Computed values

## 4H-silicon carbide (space group P6_3mc, hexagonal), complex of a vanadium-for-Si substitution and a Be-for-Si substitution, 4H polytype, charge -2, spin 1/2, on the hexagonal site of Si and the quasi-cubic site of Si, about Cs symmetry, nucleus: Si with 4 C at 1.85 to 1.89 Å, 3.15 Å from the atom with the most spin, mean of 2 alike
PBEsol on HSE06 geometries results
remark: the isotropic part lacks core polarization
²⁹Si Fermi contact term: -23.9 MHz
anisotropic HF interaction constant b for ²⁹Si (defined by A∥ = a + 2b): -1.33 MHz